## calcium ruthenium oxide (Ca$_4$RuO$_6$) (space group No. 167)
r2SCAN meta-GGA results
phonon cutoff frequency: 644 cm-1
first moment of the normalized phonon density of states: 316 cm-1
Debye temperature θ$_D$ from the average phonon frequency: 605 K
largest phonon band gap: 0 cm-1
zero-point energy correction: 58.7 meV atom⁻¹
specific heat at constant volume at 298 K: 0.623 J/g·K

## platinum silicide (PtSi$_2$) (space group No. 58)
r2SCAN meta-GGA results
phonon cutoff frequency: 454 cm-1
first moment of the normalized phonon density of states: 239 cm-1
Debye temperature θ$_D$ from the average phonon frequency: 458 K
largest phonon band gap: 21 cm-1
zero-point energy correction: 44.4 meV atom⁻¹
specific heat at constant volume at 298 K: 0.262 J/g·K

## yttrium fluoride (space group No. 165), at T = 300 K
r2SCAN meta-GGA results
phonon thermal conductivity (κ$_{ph}$): 2.0 W/mK
lattice thermal conductivity κ$_l$ in the absence of isotopic disorder: 2.0 W/mK
lattice thermal conductivity at a grain size of 100 nm: 1.9 W/mK
lattice thermal diffusivity: 0.66 mm²/s
constant-volume heat capacity: 3.08 MJ/(m³ K)
specific-heat-weighted anharmonic phonon linewidth in percent of frequency: 6.5

## tungsten manganese boride (WMn$_2$B$_4$) (space group No. 71)
r2SCAN meta-GGA results
root-mean-square displacement of boron atoms along a at 298 K: 0.057 Å
RMS atomic displacement (B, b axis, 298 K): 0.063 Å
B c-axis RMS displacement at 298 K: 0.061 Å

## calcium silver oxide (CaAg$_2$O$_4$) (space group No. 88)
r2SCAN meta-GGA results
root-mean-square displacement of Ag along one axis at 0 K: 0.033 Å
root-mean-square displacement of Ca along one axis at 0 K: 0.049 Å
root-mean-square displacement of O along one axis at 0 K: 0.056 Å

## MgZn2WN4 (space group I-42m)
r2SCAN meta-GGA results
remark: signs depend on the cell's orientation
linear electrooptic coefficient r63 (ionic term): 0.53 pm/V
linear electrooptic coefficient r41 (ionic term): 0.29 pm/V

## barium zincate (space group No. 152)
r2SCAN meta-GGA results
remark: signs depend on the cell's orientation
piezoelectric constant e$_{11}$: 0.73 C/m²
piezoelectric constant e$_{14}$: 0.13 C/m²

## sodium silver oxide (NaAgO) (space group No. 139)
r2SCAN meta-GGA results
computed lowest direct bandgap: 1.74 eV

## lanthanum gold scandium oxide (LaAu$_3$Sc$_4$O$_{12}$) (space group No. 204), negative charge carriers (e⁻)
HSE06 + spin-orbit coupling results
maximum PF/τ at 300 K: 15 ×10¹⁰ W/(m K² s)
maximum PF/τ at 600 K: 39 ×10¹⁰ W/(m K² s)
maximum PF/τ at 900 K: 50 ×10¹⁰ W/(m K² s)

## CaMn$_3$(CO$_3$)$_4$ (space group No. 155)
r²SCAN+U results
remark: has imaginary modes; without LO-TO splitting
ω$_{max}$(Γ): 1472 cm-1

## strontium cadmium uranium oxide (Sr$_2$CdUO$_6$) (space group No. 14), at T = 300 K
r2SCAN meta-GGA results
phonon frequency at 50% of cumulative κ$_{lat}$ (grain size 100 nm): 57 cm-1
phonon frequency at 90% of cumulative κ$_{lat}$ (grain size 100 nm): 453 cm-1

## sodium tin nitride (NaSnN) (space group No. 186)
r²SCAN+rVV10 results
first-neighbor distance r(Sn–N): 2.19 Å
first-neighbor distance r(Na–N): 2.48 Å

## strontium calcium phosphide (Sr$_2$CaP$_4$) (space group No. 43)
r²SCAN+rVV10 and r²SCAN results
elastic modulus c$_{44}$: 33.0 GPa
elastic modulus c$_{55}$: 27.0 GPa
elastic modulus c$_{66}$: 32.8 GPa

## ordered Sr$_{0.5}$Ca$_{0.5}$HfO$_3$ (space group No. 26)
r2SCAN meta-GGA results
remark: signs depend on the cell's orientation
SHG coefficient d$_{31}$: -0.24 pm/V
SHG coefficient d$_{33}$: -0.10 pm/V
SHG coefficient d$_{32}$: 0.00 pm/V

## Na$_2$Ga$_2$GeS$_6$ (space group No. 43)
r2SCAN meta-GGA results
formation energy: -0.97 eV/atom

## NbO2 (space group C2/m)
HSE06 + spin-orbit coupling results
undoped Seebeck coefficient along the best-conducting direction at 300 K: 62 μV K⁻¹
undoped Seebeck coefficient along the best-conducting direction at 600 K: -246 μV K⁻¹
undoped Seebeck coefficient along the best-conducting direction at 900 K: -204 μV K⁻¹
intrinsic thermopower along the second most conductive direction at 300 K: -400 μV K⁻¹
intrinsic thermopower along the second most conductive direction at 600 K: -28 μV K⁻¹
intrinsic thermopower along the second most conductive direction at 900 K: -53 μV K⁻¹

## Ca6Al7O16 (space group I-43d), O 1s core level, reference: IrO2, in space group 136
r2SCAN meta-GGA results
Fermi-level-referenced binding energy (BE): 532.05 eV
core-level ΔE$_b$: 2.05 eV
initial-state shift: 0.49 eV
screening contribution to ΔE$_B$: 1.56 eV

## Cu$_2$HfSeS$_2$ (space group No. 12), negative charge carriers (e⁻)
r²SCAN + spin-orbit coupling results
remark: The undoped crystal's own electrons and holes change the coefficient by 10 μV/K or more up to 10¹⁸ per cm³ at 900 K, and the second set's often at heavier doping and lower temperature too. Those values hang on the gap, and on giving electrons and holes the same relaxation time. r2SCAN usually makes a gap too narrow. HSE06 gives these bands a gap of 1.48 eV
Seebeck coefficient at 300 K and a carrier concentration of 1e+18 cm⁻³: -504 μV K⁻¹
Seebeck coefficient at 300 K and a carrier concentration of 1e+19 cm⁻³: -309 μV K⁻¹
Seebeck coefficient at 300 K and a carrier concentration of 1e+20 cm⁻³: -140 μV K⁻¹
Seebeck coefficient at 300 K and a carrier concentration of 1e+21 cm⁻³: -21 μV K⁻¹

## boron thiophosphate (space group No. 23), at T = 300 K
r²SCAN+rVV10 results
50% quantile of the κ$_L$-weighted phonon frequency distribution: 128 cm-1
90% quantile of the κ$_L$-weighted phonon frequency distribution: 265 cm-1

## manganese vanadium fluoride (MnVF$_4$) (space group No. 65)
r²SCAN+U results
magnetic moment: 0.33 μB per atom

## GaGeAsS (space group No. 156), at T = 300 K
r²SCAN+rVV10 results
phonon frequency at 50% of cumulative κ$_{lat}$ (grain size 100 nm): 79 cm-1
phonon frequency at 90% of cumulative κ$_{lat}$ (grain size 100 nm): 131 cm-1

## lanthanum bismuth oxide (LaBiO$_3$) (space group No. 62), hole carriers
r²SCAN + spin-orbit coupling results
maximum PF/τ at 300 K: 4.9 ×10¹⁰ W/(m K² s)
maximum PF/τ at 600 K: 13 ×10¹⁰ W/(m K² s)
maximum PF/τ at 900 K: 21 ×10¹⁰ W/(m K² s)

## rutile nickel fluoride (space group No. 136), at T = 600 K
r²SCAN+U results
median mean free path of heat-carrying phonons: 9.6 nm
median v$_g$ (heat carriers): 3.0 km s⁻¹
median τ of heat-carrying phonons: 2.9 ps

## silver copper tantalum sulfide (AgCu$_2$TaS$_4$) (space group No. 111), at T = 300 K
r2SCAN meta-GGA results
grain-interior phonon thermal conductivity parallel to a at 100 nm grain size: 1.9 W/mK
b-axis lattice thermal conductivity of a single 100 nm grain: 1.9 W/mK
c-axis κ$_{ph}$ within one 100 nm crystallite: 1.3 W/mK